Computed values

Calculations on thermal ALD of Ir on Ir(111) from Ir(acac)3, then O3 (doses: 10 Pa for 2 s then 100 Pa for 10 s, with 5 s purges, acac: acetylacetonate) with a mean-field microkinetic model on RPBE//rev-vdW-DF2 (worse than guessing on published processes) (remark: this model missed its lab check; the model has no sink for the precursor's carbon, so any that stays limits growth; saturation is unsure, as dense layers rebuild the surface; etching; that may be false, as this functional puts deposition too far uphill; etching may be this functional's error) yield a net Ir growth per cycle (100 °C) of -1.6 atoms/nm², a net Ir growth per cycle (200 °C) of -5.8e+06 atoms/nm², a net Ir growth per cycle (300 °C) of -5.3e+06 atoms/nm² and a net Ir growth per cycle (400 °C) of -4.9e+06 atoms/nm².